Computed values

Within r²SCAN, LaAu2 (space group P6/mmm, #191) is found to have a volume per atom of 24 A^3/atom. Within r²SCAN, La2TiIr4Si3 (space group P-4m2, #115) is found to have an enthalpy of formation of -1.1 eV/atom. C5H9NO2PbS (space group P2_1, #4) was studied in r²SCAN+rVV10, where its valence band DOS mass equals 8.9 m₀, its hole effective density of states (Nv) at 300 K equals 6.6e+20 per cm³ and its ΔE(VB1–VB2) equals 0.00 eV. Within r²SCAN, Ca2AuGe2 (space group C2/m, #12) is found to have a volume per atom of 23 A^3/atom.